Crystal & System & Method & Remark & Result \\
\hline
monoclinic (P21/c) Hf0.5Zr0.5O2 with Y on 6.25% of the cation sites, Ce on 3.12% of the cation sites and compensating vacancies on 1.56% of the O sites & stress-free, one quasi-random Zr15Hf14Y2CeO63 cell & HSE06 on r²SCAN+rVV10 geometries & not checked against measurements & calculated energy band gap (counting any defect levels) 3.80 eV \\
Cu₂O(100) with 5.6 bridging OH/nm² (model of native copper oxide) & reaction C4H12NOSi* + H* → C4H13NOSi at a full inhibitor layer of bis(dimethylamino)dimethylsilane (bound by SiMe2(NMe2)2 + H* → SiC4H12N* + C2H7N; 1.4 per nm²), slab cell with a surface area of 1.43 nm² & transition-state theory on r²SCAN+rVV10 & this method missed its lab check on layers' densities and losses; its electronic state is in doubt & activation energy from the local Arrhenius slope for gaseous product desorption at 250 °C 1.66 eV; log10 of the prefactor of desorption of the gaseous product in s⁻¹ at 250 °C 19.7; base-10 logarithm of the product desorption rate constant in s⁻¹ at 250 °C 3.7 \\
amorphous SiO₂ surface with an F coverage of 4.1 nm⁻² & ligand transfer F* + AlCl(CH3)2 → CH3* + AlFCl(CH3), which hands CH3 to a top Si atom (originally bonded to 3 O and 1 F), A = 1.45 nm² per surface cell & transition-state theory on rev-vdW-DF2//r²SCAN+rVV10 & r2SCAN+rVV10 missed its lab check on barriers; a higher saddle may lie on the way; one patch of a glass that a learned potential made & log10 r (r in s⁻¹ per free site) from the gas phase at 1 Torr, 150 °C -8.6; log10 r (r in s⁻¹ per free site) from the gas phase at 1 Torr, 250 °C -7.1; log10 r (r in s⁻¹ per free site) from the gas phase at 1 Torr, 350 °C -6.1; base-10 logarithm of the forward rate constant in s⁻¹ at 150 °C, with the adsorbed state as the initial state -3.6; base-10 logarithm of the forward rate constant in s⁻¹ at 250 °C, with the adsorbed state as the initial state -0.8; base-10 logarithm of the forward rate constant in s⁻¹ at 350 °C, with the adsorbed state as the initial state 1.1 \\
reaction of [Zn(H₃SiO₄)(H₂O)₅]⁺ with H₃SiO₄⁻ in water yielding dissolved [Zn(H₃SiO₄)₂(H₂O)₃] plus 2 H₂O & ligand, in any protonation state: silicate & ωB97M-V/SMD//B3LYP-D4 with 12 explicit outer waters & this method missed its lab check; the method's mean absolute error on like measurements is 1.8 log units & common logarithm of the equilibrium binding constant at 25 °C 2.8; ΔrG° at 25 °C -16.2 kJ mol⁻¹ \\
a-Si₃N₄ with 4.3 NH₂/nm² and 4.3 NH/nm² & tetraisopropoxohafnium adsorbed on a full inhibitor layer of acetylacetone (enol) (bound by Hacac + NH2* → C5H7O2* + NH3; 3.4 per nm²), cell footprint 1.16 nm², gas pressure set to 10 Pa & transition-state theory on HSE06-D3(BJ)//r²SCAN+rVV10 & not checked against measurements; crowded by its periodic images; one patch of a glass that a learned potential made; the slab has a lower form; with estimated vibrations & log10(θ) at adsorption-desorption equilibrium for the intact molecule, 250 °C, reactions ignored -6.7 \\
gaseous CuCl(vtms) & vtms: vinyltrimethylsilane & PBE0-D3(BJ) & - & d_Cu-Cl (central atom-ligand bond) 2.073 Å; shortest Cu-C bond in the coordination sphere of the central atom 2.012 Å; longest Cu-C bond length, centre to ligand 2.021 Å; partial charge on the central Cu from IAO population analysis 0.72 e; central-atom Cu charge from Bader charge analysis 0.58 e \\
gas-phase dissociation RuMe(CO)2⁺ → RuMe(CO)⁺ + CO & - & ωB97M-V//ωB97X-D3(BJ) & not checked against measurements & dissociation energy (T = 0 K) 1.81 eV \\
amorphous InGaZnO4 & O atom (bonded to 1 In, 1 Ga and 1 Zn; 2.97 Å from the defect) at an O vacancy holding one H (charge +1; as H on metal; the missing O was bonded to 3 In and 1 Zn; nearest metals Zn at 2.1 Å, In at 2.1 Å, In at 2.6 Å, In at 2.8 Å and Ga at 3.0 Å) & r2SCAN & such values missed their lab check; a learned potential made the glass; the structure isn't a minimum in HSE06 & ¹⁷O quadrupole coupling C_Q (eQV_zz/h) 5.16 MHz; electric field gradient asymmetry parameter 0.74 \\
hydroxylated monoclinic ZrO₂ (1̄11) surface with a bridging OH density of 4.5 nm⁻² & reaction [C4H9O]* + Ru(tmm)(CO)3 → [C4H9O]Ru(tmm)(CO)2* + CO (Ru(tmm)(CO)3 = tricarbonyl(trimethylenemethane)ruthenium) at a full inhibitor layer of butanal (bound by butanal + H* → C4H9O*; 3.0 per nm²), less one molecule per cell,, slab cell with a surface area of 1.33 nm² & optB88-vdW//r²SCAN+rVV10 & not checked against measurements; the separated products may be too high & ΔE, separated reactants → separated products 0.99 eV \\
the reaction Ru(tmm)(CO)3* → Ru(tmm)(CO)2* + CO* on Ru(0001) precovered with 3.1 tmm per nm² & 1.59 nm² cell, tmm: trimethylenemethane & harmonic transition-state theory on RPBE//rev-vdW-DF2 & getting through the layer probably has a higher barrier; may be too fast, as any rise to the separated fragments isn't counted; the reactant is unbound in this method, so this means little & log10 k_fwd (s⁻¹) at 200 °C -28.4; log10 k_fwd (s⁻¹) at 300 °C -21.7; log10 k_fwd (s⁻¹) at 400 °C -17.1 \\
gas-phase dissociative ionization e⁻ + InMe2(dmae) → InMe2⁺ + dmae + 2 e⁻ & dmae: 2-dimethylaminoethoxo & ωB97M-V//ωB97X-D3(BJ) & not checked against measurements & Eth (thermochemical, 0 K) 9.89 eV \\
amorphous Ga2O3 & Ga atom (neighbours O at 1.89, 1.91, 2.05 and 2.13 Å; nearest metal Ga at 3.10 Å; 1.77 Å from the defect) with the most spin in its sphere at an O vacancy (charge +1; the missing O was bonded to 3 Ga; nearest metals Ga at 1.8 Å, Ga at 1.9 Å, Ga at 2.6 Å, Ga at 3.1 Å and Ga at 3.5 Å) & HSE06 on r²SCAN geometries & a learned potential made the glass; this form is never the stable one in HSE06 & s-like net spin within the atom's PAW radius 0.137 electrons; p-orbital spin population in the atom's PAW sphere 0.091 electrons; spin-up minus spin-down d occupation in the atom's PAW sphere 0.006 electrons \\
Hf/N-terminated HfN(100) with adsorbed Hf(NH)I & - & rev-vdW-DF2 & this method missed its lab check; the program warned about an electronic state & energy of formation from Hf(s), HI(g), NH₃(g) and H₂(g) -3.33 eV \\
(Ca, Ti)-codoped w-AlN with Ca on 8.33% and Ti on 8.33% of cation sites & (0001) film, equibiaxial strain +1%, one SQS realization (Al₄₀Ca₄Ti₄N₄₈), single polarization domain & LDA & not checked against measurements & elastic constant C11 319 GPa; elastic constant C12 135 GPa; elastic constant C13 122 GPa; elastic constant C33 256 GPa; elastic constant C44 103 GPa \\
an isolated pair of neutral C and Re atoms & lowest electronic state found, relative to the separate atoms & scalar-relativistic CCSD(T) & not checked against measurements & potential energy of interaction with the atoms 0.5 Å apart 682.9 eV; potential energy of interaction with the atoms 0.6 Å apart 378.9 eV; potential energy of interaction with the atoms 0.7 Å apart 215.9 eV \\
NH₂NH on CH₂CHCH₂/Mo(110) at a precoverage of 2.7 CH₂CHCH₂/nm² & lateral cell area: 1.12 nm² & rev-vdW-DF2 & this method missed its lab check on clean surfaces & formation energy ΔEf with respect to gaseous NH₃ and H₂ 0.05 eV; ΔE_ads relative to the clean surface (positive = weaker adsorption) 0.43 eV \\